Within PBEsol, ZrWTe8 [P422] (+3.6% biaxial strain in the (001) plane) is found to have an E_strain of 20.23 meV per atom and an average in-plane stress (σ_xx + σ_yy)/2 (tensile > 0) of 2.832 GPa.
Within PET-OMat-S (machine-learned potential), ordered AlAs0.875Sb0.125 [Pm] (+2% biaxial strain in the (001) plane, other dimensions held) is found to have an E_strain of 8.873 meV per atom and an average in-plane stress (σ_xx + σ_yy)/2 (tensile > 0) of 2.779 GPa.
Within PBEsol, AlScLu2O6 [R-3] (remark: doubtful) is found to have a directionally averaged hole effective mass (harmonic mean) of 1.082 m₀.
Within r2SCAN, V3HfS4O4 [Cmmm] (on the lattice of HfW3S4O4) is found to have a density of electronic states g(E) within roughly 0.4 eV on either side of the Fermi level of 0.476 states/eV per atom, a spin polarisation near the Fermi level of 84.84 % and a maximum site-projected spin moment of 1.359 Bohr magnetons.